First-principles data

DFT (r2SCAN) gives Al$_{2}$AsBi in C222 a mean atomic volume of 27.1 A^3/atom.
DFT-PBEsol predicts that SrVNO2 in Ima2 has an E$_{form}$ of -2.18 eV/atom.
DFT-PBEsol predicts that Ga$_{2}$SSe$_{2}$ in Cm has a mean atomic volume of 23.2 A^3/atom.
DFT (r2SCAN) predicts that the Mg-Sc-Ag compound Mg$_{2}$ScAg in P4/mmm (remark: doubtful: the cell and its end members may not have kept one structure) has a ΔE$_{mix}$ vs. Pm-3m MgSc and Pm-3m MgAg of 28.55 meV atom⁻¹.
DFT-PBEsol gives SnZn$_{3}$Se$_{3}$Te in P3m1 a mean atomic volume of 26.2 A^3/atom.
r2SCAN+D3(BJ)-ATM predicts that the cesium actinium selenide CsAcSe$_{2}$ in R-3m has a static ε$_{r}$ of 10.7.
PBEsol+DMFT gives Fe5Co3 in R32 a calculated bandgap energy of 0.00 eV.
hybrid DFT (HSE06) gives the lead cadmium tin sulfide Pb$_{3}$CdSnS$_{5}$ in R3m (-0.5% [0001] uniaxial strain) an average transverse strain of 0.164 %.
DFT (r2SCAN) predicts that Zn$_{2}$SnSiAs$_{4}$ in I-42m ((001) in-plane biaxial strain of -0.8%) has a lowest zone-centre optic mode frequency (negative when imaginary) of 70.94 cm⁻¹.
DFT (r2SCAN) predicts that Ti3Mn2Fe in P4/mmm (remark: doubtful) has a lowest zone-centre optic mode frequency (negative when imaginary) of -60.49 cm⁻¹.
EAM (force field) gives the Mg-Ag-Al compound MgAgAl$_{4}$ in C2/m ((001) in-plane biaxial strain of +0.8%) a mean atomic volume of 17.5 A^3/atom.
DFT-PBEsol predicts that the V-Au compound VAu in P4/nmm (lattice fixed to that of TiAu) has a ρ × λ (directional average) of 10.59 10⁻¹⁶ Ω m², a basal-plane ρλ of 8.965 10⁻¹⁶ Ω m² and a ρλ product along [001] of 16.58 10⁻¹⁶ Ω m².
DFT (r2SCAN) predicts that the rubidium silver yttrium chloride RbAg$_{2}$YCl$_{6}$ in R-3 (lattice fixed to that of KAg$_{2}$YCl$_{6}$) has an average nearest-neighbor distance of 2.715 Å and a mean Rb-site bond distance (CN = 6) of 3.212 Å.
HLE17 gives trigonal Sn₆SSeTe₄ in #156 a hole effective mass (harmonic mean over directions) of 0.252 m₀.
DFT-PBEsol predicts that BaGa$_{2}$Se$_{2}$Te$_{2}$ in Cccm has a mean atomic volume of 31.4 A^3/atom.
DFT-PBEsol predicts that Cd$_{3}$AlGa$_{2}$Sb$_{3}$Te$_{3}$ in Cm has an incompressibility of 46 GPa.
rev-vdW-DF2 predicts that the rubidium strontium cadmium sulfide Rb$_{2}$SrCd$_{2}$S$_{4}$ in C2/m ((001) in-plane biaxial strain of +1%) has a calculated bandgap energy of 1.52 eV.
DFT (r2SCAN) gives Sr$_{2}$AlNbO$_{6}$ (strontium aluminum niobate) in I4/m (-2.4% [110] uniaxial strain) (remark: doubtful: the cell's symmetry or starting geometry may have kept it from a lower structure) a calculated E$_{g}$^dir of 3.416 eV.
hybrid DFT (HSE06) gives the copper indium gallium telluride Cu$_{3}$In$_{2}$GaTe$_{6}$ in Cm a calculated bandgap energy of 0.00 eV.
r2SCAN+D4+SOC gives Cd$_{3}$Ga$_{3}$Bi$_{3}$SeS$_{2}$ in Cm (remark: doubtful: it includes the strain energy of another functional's geometry) an E$_{form}$ of -0.37 eV/atom.
r2SCAN+D3(BJ)-ATM predicts that Mg$_{2}$Zn$_{3}$STe$_{4}$ in R3m has a hole effective mass (harmonic mean over directions) of 0.321 m₀.
CAM-B3LYP predicts that the rubidium gold fluoride RbAuF$_{6}$ in R-3m has a lowest zone-centre optic mode frequency (negative when imaginary) of -31.30 cm⁻¹.
hybrid DFT (HSE06) gives Rb$_{2}$LiTeH in P4/mmm a calculated E$_{g}$^dir of 2.296 eV.
DFT (r2SCAN) predicts that In$_{6}$P$_{4}$SbAs in Cm ((010) in-plane biaxial strain of +1.5%) has a calculated bandgap energy of 0.00 eV.